Task: estimate the r2SCAN meta-GGA result for an O atom (of a hydroxyl; neighbours Ga at 1.82 Å (which has 4 O), Ga at 2.04 Å (4 O); H at 0.979 Å; 0.98 Å from the defect) at interstitial H (charge -1; as a hydroxyl; nearest metals Ga at 2.4 Å, Ga at 2.6 Å, Ga at 3.0 Å, Ga at 3.4 Å and Ga at 3.4 Å) in amorphous Ga2O3 (remark: such values missed their lab check; a learned potential made the glass; metals trap two of the electrons; includes a lasting rearrangement of the glass; the sign means little, as η is near 1).
Answer: ¹⁷O quadrupolar coupling constant C_Q 7.40 MHz and η (EFG) 0.91

Task: estimate the r2SCAN meta-GGA result for an O atom (bonded to 4 Ga; 3.13 Å from the defect) at an O vacancy holding two H (charge +2; as one H on metal and a hydroxyl; the missing O was bonded to 3 Ga; nearest metals Ga at 1.9 Å, Ga at 1.9 Å, Ga at 3.1 Å, Ga at 3.8 Å and Ga at 3.9 Å) in amorphous In-Ga-O with In:Ga = 1:5 (remark: such values missed their lab check; a learned potential made the glass).
Answer: ¹⁷O quadrupolar coupling constant C_Q -2.25 MHz and η (EFG) 0.57

Q: What does r2SCAN meta-GGA give for an O atom (bonded to 1 In and 3 Ga; 3.13 Å from the defect) at an O vacancy (charge 0; the missing O was bonded to 3 In and 1 Ga; nearest metals Ga at 1.8 Å, In at 2.0 Å, In at 2.0 Å, In at 2.8 Å and In at 3.6 Å) in amorphous In-Ga oxide (In:Ga = 1:2) (remark: such values missed their lab check; a learned potential made the glass; the sign means little, as η is near 1)?
A: The ¹⁷O quadrupolar coupling constant C_Q is 3.93 MHz and the η (EFG) is 0.96.

Task: estimate the r2SCAN with semicore states result for an O atom (bonded to 3 In and 1 Zn at 1.95 to 2.47 Å) in amorphous In-Zn-O with In:Zn = 5:1 (defect-free, quenched sample 5) (remark: such values missed their lab check; a learned potential made the glass; the sign means little, as η is near 1).
Answer: ¹⁷O quadrupolar coupling constant C_Q 2.09 MHz

Task: estimate the r2SCAN meta-GGA result for an O atom (bonded to 4 In; 2.98 Å from the defect) at interstitial H (charge +1; as a hydroxyl; nearest metals In at 2.6 Å, In at 2.7 Å, In at 2.8 Å, In at 2.9 Å and In at 3.0 Å) in amorphous In-Zn-O with In:Zn = 2:1 (remark: such values missed their lab check; a learned potential made the glass).
Answer: ¹⁷O quadrupolar coupling constant C_Q -1.27 MHz and η (EFG) 0.43

Q: What does r2SCAN meta-GGA give for an O atom (neighbours Zn at 1.95 Å (which has 5 O), Zn at 2.00 Å (4 O), In at 2.11 Å (5 O), In at 2.28 Å (5 O); 3.44 Å from the defect) at an O vacancy holding one H (charge -1; as H on metal; the missing O was bonded to 1 In and 3 Zn; nearest metals Zn at 1.9 Å, Zn at 2.0 Å, Zn at 2.1 Å, In at 2.2 Å and Zn at 3.1 Å) in amorphous In-Zn oxide (In:Zn = 1:3) (remark: such values missed their lab check; a learned potential made the glass; it may ionize in a larger cell; metals trap two of the electrons, and in HSE06 such forms are almost never as stable as charge +1)?
A: The ¹⁷O quadrupolar coupling constant C_Q is 1.88 MHz and the η (EFG) is 0.28.

Q: What does r2SCAN meta-GGA give for an O atom (bonded to 1 In, 1 Ga and 1 Zn; 2.79 Å from the defect) at an O vacancy (charge +2; the missing O was bonded to 4 In; nearest metals In at 2.3 Å, In at 2.4 Å, In at 2.5 Å, In at 2.6 Å and Ga at 3.5 Å) in amorphous 3:1:2 indium-gallium-zinc oxide (remark: such values missed their lab check; a learned potential made the glass)?
A: The ¹⁷O quadrupolar coupling constant C_Q is 5.55 MHz and the η (EFG) is 0.65.

Task: estimate the r2SCAN with semicore states result for an O atom (bonded to 1 In and 2 Ga at 1.80 to 2.19 Å) in amorphous 2:3:1 indium-gallium-zinc oxide (defect-free, quenched sample 4) (remark: such values missed their lab check; a learned potential made the glass).
Answer: ¹⁷O quadrupolar coupling constant C_Q 5.61 MHz

Q: What does LAK on r2SCAN geometries give for an O atom (bonded to 4 Zn; to 3 Zn without the defect; 3.29 Å from the defect) at an O vacancy with one H 3.9 Å away (charge -1; as H on metal; the missing O was bonded to 4 Zn; the metals nearest to the vacant site are Zn at 1.6 Å, Zn at 1.8 Å, Zn at 1.9 Å, Zn at 2.1 Å and Zn at 2.9 Å) in amorphous Ga-Zn-O with Ga:Zn = 1:2 (remark: such values missed their lab check; a learned potential made the glass; it may ionize in a larger cell; metals trap two of the electrons, and in HSE06 such forms are almost never as stable as charge +1)?
A: The ¹⁷O quadrupolar coupling constant C_Q is -2.53 MHz.

Q: What does r2SCAN with semicore states give for an O atom (bonded to 4 Zn at 1.89 to 2.07 Å) in amorphous Ga-Zn-O with Ga:Zn = 2:1 (defect-free, quenched sample 7) (remark: such values missed their lab check; a learned potential made the glass)?
A: The ¹⁷O quadrupolar coupling constant C_Q is -3.56 MHz.

Q: What does r2SCAN meta-GGA give for an O atom (bonded to 4 Zn; 3.07 Å from the defect) at interstitial H (charge -1; as a hydroxyl; nearest metals Zn at 2.2 Å, Zn at 2.4 Å, Zn at 2.4 Å, Zn at 2.4 Å and Zn at 2.8 Å) in amorphous Ga-Zn-O with Ga:Zn = 1:5 (remark: such values missed their lab check; a learned potential made the glass; it may ionize in a larger cell; metals trap two of the electrons, and in HSE06 such forms are almost never as stable as charge +1; includes a lasting rearrangement of the glass)?
A: The ¹⁷O quadrupolar coupling constant C_Q is -3.06 MHz and the η (EFG) is 0.20.

Q: What does r2SCAN with semicore states give for an O atom (bonded to 2 Ga at 1.80 to 1.82 Å) in amorphous Ga-Zn-O with Ga:Zn = 5:1 (defect-free, quenched sample 8) (remark: such values missed their lab check; a learned potential made the glass)?
A: The ¹⁷O quadrupolar coupling constant C_Q is 5.42 MHz.

Task: estimate the LAK on r2SCAN geometries result for an O atom (bonded to 3 In and 1 Zn at 1.96 to 2.63 Å) in amorphous In-Ga-Zn oxide (In:Ga:Zn = 2:1:2) (defect-free, quenched sample 6) (remark: such values missed their lab check; a learned potential made the glass).
Answer: ¹⁷O quadrupolar coupling constant C_Q 4.61 MHz

Q: What does r2SCAN meta-GGA give for an O atom (bonded to 3 Ga and 1 Zn; to 2 Ga and 1 Zn without the defect; 3.84 Å from the defect) at interstitial H (charge +1; as a hydroxyl; nearest metals Ga at 2.5 Å, Ga at 2.5 Å, Zn at 2.9 Å, In at 3.0 Å and In at 3.9 Å) in amorphous 1:2:1 indium-gallium-zinc oxide (remark: such values missed their lab check; a learned potential made the glass)?
A: The ¹⁷O quadrupolar coupling constant C_Q is 5.59 MHz and the η (EFG) is 0.27.

Task: estimate the HSE06 on r2SCAN geometries result for an O atom (bonded to 2 Ga and 1 Zn; 2.42 Å from the defect) at interstitial H (charge -1; as H on metal; nearest metals Zn at 1.6 Å, Ga at 2.1 Å, Ga at 2.4 Å, Zn at 3.0 Å and Zn at 3.1 Å) in amorphous Ga-Zn-O with Ga:Zn = 1:1 (remark: such values missed their lab check; a learned potential made the glass; usually not the lowest form at this charge).
Answer: ¹⁷O quadrupolar coupling constant C_Q -4.65 MHz

Q: What does LAK on r2SCAN geometries give for an O atom (bonded to 1 In and 3 Zn; 2.65 Å from the defect) at interstitial H (charge -1; as H on metal; nearest metals Zn at 1.7 Å, Zn at 1.7 Å, Zn at 2.6 Å, Zn at 2.7 Å and Zn at 2.9 Å) in amorphous In-Zn-O with In:Zn = 1:2 (remark: such values missed their lab check; a learned potential made the glass; usually not the lowest form at this charge; includes a lasting rearrangement of the glass)?
A: The ¹⁷O quadrupolar coupling constant C_Q is -1.24 MHz.

Q: What does LAK on r2SCAN geometries give for an O atom (bonded to 2 Ga and 1 Zn; 3.42 Å from the defect) at an O vacancy with one H 2.2 Å away (charge -1; as H on metal; the missing O was bonded to 3 Ga; the metals nearest to the vacant site are Ga at 1.6 Å, Ga at 1.6 Å, Ga at 2.5 Å, Ga at 3.2 Å and Ga at 3.3 Å) in amorphous 1:3:2 indium-gallium-zinc oxide (remark: such values missed their lab check; a learned potential made the glass; metals trap two of the electrons, and in HSE06 such forms are almost never as stable as charge +1)?
A: The ¹⁷O quadrupolar coupling constant C_Q is 3.62 MHz.

Q: What does HSE06 on r2SCAN geometries give for an O atom (bonded to 1 In and 3 Ga; 2.94 Å from the defect) at an O vacancy (charge 0; the missing O was bonded to 1 In and 2 Ga; nearest metals Ga at 1.8 Å, In at 1.8 Å, Ga at 2.6 Å, Ga at 3.3 Å and Ga at 3.3 Å) in amorphous 1:4:1 indium-gallium-zinc oxide (remark: such values missed their lab check; a learned potential made the glass)?
A: The ¹⁷O quadrupolar coupling constant C_Q is 3.46 MHz.

Task: estimate the HSE06 on r2SCAN geometries result for an O atom (bonded to 2 In and 1 Zn; 3.39 Å from the defect) at an O vacancy (charge 0; the missing O was bonded to 3 In and 1 Ga; nearest metals Ga at 1.5 Å, In at 2.2 Å, In at 2.2 Å, In at 2.8 Å and In at 3.6 Å) in amorphous 10:1:1 indium-gallium-zinc oxide (remark: such values missed their lab check; a learned potential made the glass; the structure isn't a minimum in HSE06; includes a lasting rearrangement of the glass).
Answer: ¹⁷O quadrupolar coupling constant C_Q 3.94 MHz

Task: estimate the r2SCAN meta-GGA result for an O atom (bonded to 1 In and 3 Zn; to 1 In and 4 Zn without the defect; 2.90 Å from the defect) at interstitial H (charge -1; as H on metal; nearest metals Zn at 1.6 Å, Zn at 1.7 Å, Zn at 2.9 Å, Zn at 3.2 Å and Zn at 3.2 Å) in amorphous In-Zn oxide (In:Zn = 1:5) (remark: such values missed their lab check; a learned potential made the glass; usually not the lowest form at this charge; includes a lasting rearrangement of the glass).
Answer: ¹⁷O quadrupolar coupling constant C_Q 1.73 MHz and η (EFG) 0.66

Task: estimate the r2SCAN meta-GGA result for an O atom (bonded to 4 Zn; 2.87 Å from the defect) at interstitial H (charge -1; as a hydroxyl; nearest metals Ga at 2.4 Å, In at 2.5 Å, Ga at 2.5 Å, Zn at 2.6 Å and Zn at 2.6 Å) in amorphous 5:1:6 indium-gallium-zinc oxide (remark: such values missed their lab check; a learned potential made the glass; it may ionize in a larger cell; metals trap two of the electrons, and in HSE06 such forms are almost never as stable as charge +1; includes a lasting rearrangement of the glass).
Answer: ¹⁷O quadrupolar coupling constant C_Q 1.55 MHz and η (EFG) 0.30

Task: estimate the LAK on r2SCAN geometries result for an O atom (bonded to 2 In and 2 Zn at 2.03 to 2.32 Å) in amorphous 2:1:3 indium-gallium-zinc oxide (defect-free, quenched sample 6) (remark: such values missed their lab check; a learned potential made the glass).
Answer: ¹⁷O quadrupolar coupling constant C_Q -2.37 MHz

Q: What does r2SCAN meta-GGA give for an O atom (bonded to 2 In, 1 Ga and 1 Zn; 2.87 Å from the defect) at an O vacancy holding one H (charge +1; as H on metal; the missing O was bonded to 2 In, 1 Ga and 1 Zn; nearest metals In at 2.0 Å, In at 2.1 Å, Ga at 2.7 Å, Zn at 2.9 Å and Zn at 3.0 Å) in amorphous 3:2:1 indium-gallium-zinc oxide (remark: such values missed their lab check; a learned potential made the glass)?
A: The ¹⁷O quadrupolar coupling constant C_Q is -2.26 MHz and the η (EFG) is 0.46.

Q: What does HSE06 on r2SCAN geometries give for an O atom (bonded to 3 In and 1 Zn; 3.03 Å from the defect) at an O vacancy holding two H (charge 0; as two H on metals; the missing O was bonded to 3 In and 1 Zn; nearest metals In at 2.1 Å, In at 2.1 Å, Zn at 2.3 Å, In at 2.5 Å and Zn at 2.9 Å) in amorphous 3:1:1 indium-gallium-zinc oxide (remark: such values missed their lab check; a learned potential made the glass)?
A: The ¹⁷O quadrupolar coupling constant C_Q is 2.66 MHz.